Calculated properties

| crystal | symmetry | system | method | theoretical smallest direct gap [eV] | experimental value |
|---|---|---|---|---|---|
| chalcostibite CuSbS2 | Pnma | -1.5% uniaxial strain along [100] | PBEsol | 0.914 | unstrained CuSbS2 (Pnma): smallest direct gap 1.6 eV (300 K, optical absorption) |